the reactant complex of the gas-phase reaction HfCpCl3 + SiH3OH → Hf(OSiH3)CpCl2 + HCl, singlet; second reactant: a molecular model of a lone silanol, in its smallest model; surface modeled: silica / ωB97X-D3(BJ) / entropy with respect to the infinitely separated reactants (298 K, 1 bar): -181.2 J/(mol K) / Hirshfeld fragment charge (first reactant): -0.12 e
ligand-transfer intermediate in the gas-phase reaction CoCl2 + AlH3 → CoHCl + AlH2Cl, quartet, with both the old and the new bonds / ωB97X-D3(BJ) / entropy with respect to the infinitely separated reactants (298 K, 1 bar): -123.0 J/(mol K) / additional inter-reactant Co–Al bond distance: 2.73 Å / MBO of the extra Co–Al bond between the two reactants: 0.26 / Hirshfeld fragment charge (first reactant): 0.05 e / net spin population on the first reactant fragment: 2.91
the product complex of the gas-phase reaction HfCpCl3 + SiH(OSiH3)3 → HfHCpCl2 + SiCl(OSiH3)3, singlet; second reactant: a molecular model of a hydride; surface modeled: silica / ωB97X-D3(BJ) / entropy with respect to the infinitely separated reactants (298 K, 1 bar): -221.6 J/(mol K) / additional inter-reactant Hf–O bond distance: 2.30 Å / MBO of the extra Hf–O bond between the two reactants: 0.29 / Hirshfeld fragment charge (first reactant): 0.03 e
post-reaction complex for the gas-phase ligand metathesis Al(CH3)3 + AlI3 → Al(CH3)2I + Al(CH3)I2, in the singlet electronic state / ωB97X-D3(BJ) / entropy with respect to the infinitely separated reactants (298 K, 1 bar): -170.6 J/(mol K) / additional inter-reactant Al–I bond distance: 2.66 Å / MBO of the extra Al–I bond between the two reactants: 0.61 / Hirshfeld fragment charge (first reactant): -0.12 e
the reactant complex of the gas-phase ligand exchange Rh(CH2CHCH2)3 + Al(C2H5)3 → Rh(CH2CHCH2)2(C2H5) + Al(CH2CHCH2)(C2H5)2, singlet / ωB97X-D3(BJ) / entropy with respect to the infinitely separated reactants (298 K, 1 bar): -209.6 J/(mol K) / Hirshfeld fragment charge (first reactant): 0.31 e
the reactant complex of the gas-phase ligand exchange ScCl3 + SiH3N(CH3)2 → Sc(N(CH3)2)Cl2 + SiH3Cl, singlet / ωB97X-D3(BJ) / entropy with respect to the infinitely separated reactants (298 K, 1 bar): -172.6 J/(mol K) / Hirshfeld fragment charge (first reactant): -0.33 e
entrance-channel complex of the gas-phase RhCl(CO)2 + CH3CH2I → Rh(C2H5)ClI(CO)2 oxidative addition, in the singlet electronic state / ωB97X-D3(BJ) / entropy with respect to the infinitely separated reactants (298 K, 1 bar): -168.0 J/(mol K) / Hirshfeld fragment charge (first reactant): -0.24 e
reactant complex for MoOCl4 + cyclo[OSiH2OSiH2OSiH2OSiH2] → MoO(OSiH2OSiH2OSiH2OSiH2Cl)Cl3 in the gas phase, singlet; second reactant: a molecular model of a siloxane ring of four Si; surface modeled: silica / ωB97X-D3(BJ) / entropy with respect to the infinitely separated reactants (298 K, 1 bar): -189.6 J/(mol K) / Hirshfeld fragment charge (first reactant): 0.10 e
reactant complex of the gas-phase reaction MoH2Cp2 + Si(O)(OSiH3)2 → MoH(OSiH(OSiH3)2)Cp2, singlet; second reactant: a molecular model of a silanone, which is an Si=O; surface modeled: silica / ωB97X-D3(BJ) / entropy with respect to the infinitely separated reactants (298 K, 1 bar): -206.3 J/(mol K) / additional inter-reactant Mo–Si bond distance: 2.70 Å / MBO of the extra Mo–Si bond between the two reactants: 0.48 / Hirshfeld fragment charge (first reactant): 0.61 e
post-reaction complex for the gas-phase ligand metathesis TiCl4 + Zn(C2H5)2 → Ti(C2H5)Cl3 + Zn(C2H5)Cl, in the singlet electronic state / ωB97X-D3(BJ) / entropy with respect to the infinitely separated reactants (298 K, 1 bar): -164.3 J/(mol K) / additional inter-reactant Ti–C bond distance: 2.53 Å / MBO of the extra Ti–C bond between the two reactants: 0.21 / additional inter-reactant Ti–H bond distance: 2.20 Å / MBO of the extra Ti–H bond between the two reactants: 0.15 / additional inter-reactant Cl–Zn bond distance: 2.32 Å
reactant complex of the gas-phase protolysis Ir(MeCp)(cod) + HCl → Ir(cod)Cl + MeCpH, singlet; MeCpH: 1-methylcyclopentadiene, cod: 1,5-cyclooctadiene / ωB97X-D3(BJ) / entropy with respect to the infinitely separated reactants (298 K, 1 bar): -138.3 J/(mol K) / Hirshfeld fragment charge (first reactant): 0.06 e
product complex of the gas-phase ligand exchange Ir(acac)(CO)2 + AlH3 → IrH(CO)2 + AlH2(acac), singlet; acac: acetylacetonate / ωB97X-D3(BJ) / entropy with respect to the infinitely separated reactants (298 K, 1 bar): -133.4 J/(mol K) / additional inter-reactant Ir–Al bond distance: 2.47 Å / MBO of the extra Ir–Al bond between the two reactants: 0.73 / Hirshfeld fragment charge (first reactant): 0.11 e
post-reaction complex for the gas-phase ligand metathesis NbBr5 + Zn(C2H5)2 → Nb(C2H5)Br4 + Zn(C2H5)Br, in the singlet electronic state / ωB97X-D3(BJ) / entropy with respect to the infinitely separated reactants (298 K, 1 bar): -177.8 J/(mol K) / additional inter-reactant Nb–C bond distance: 2.87 Å / MBO of the extra Nb–C bond between the two reactants: 0.12 / additional inter-reactant Br–Zn bond distance: 2.61 Å / MBO of the extra Br–Zn bond between the two reactants: 0.29 / Hirshfeld fragment charge (first reactant): -0.07 e
encounter complex in the gas-phase protolytic reaction of CuCl with HI yielding CuI and HCl, in the singlet electronic state / ωB97X-D3(BJ) / entropy with respect to the infinitely separated reactants (298 K, 1 bar): -114.8 J/(mol K) / Hirshfeld fragment charge (first reactant): -0.24 e
reactant complex of the gas-phase abstraction Ru(cymene)(chd) + H → Ru(cyclo[C(CH(CH3)2)CHCHC(CH2)CHCH])(chd) + H2, doublet; chd: 1,3-cyclohexadiene, cymene: p-cymene / ωB97X-D3(BJ) / entropy with respect to the infinitely separated reactants (298 K, 1 bar): -66.2 J/(mol K) / Hirshfeld fragment charge (first reactant): -0.02 e / net spin population on the first reactant fragment: 0.03
post-reaction complex for the gas-phase ligand metathesis BBr3 + Zn(C2H5)2 → BBr2CH2CH3 + Zn(C2H5)Br, in the singlet electronic state / ωB97X-D3(BJ) / entropy with respect to the infinitely separated reactants (298 K, 1 bar): -172.5 J/(mol K) / bromine–zinc interatomic distance (shorter additional reactant–reactant bond): 2.60 Å / Mayer bond order of the shorter additional Br-Zn bond between the two reactants: 0.42 / Br···Zn separation in the longer of the additional bonds joining the reactants: 2.61 Å / MBO(Br–Zn) for the longer additional inter-reactant bond: 0.41 / Hirshfeld fragment charge (first reactant): -0.14 e